Computed values

According to DFT (r2SCAN), C₃Si₂Ti (P3m1, #156) (on the lattice of TaSi2C3) has a mean nearest-neighbor separation of 1.936 Å and a mean distance d_avg of the 4 nearest atoms from the Ti site of 2.037 Å.

According to r²SCAN+D3(BJ), Ga2Te2S (Cc) (remark: doubtful: it includes the strain energy of another functional's geometry) has an energy of mixing ΔE_mix (reference states: Ga₂S₃ and Ga₂Te₃, both in space group I41md) of -26.09 meV per atom.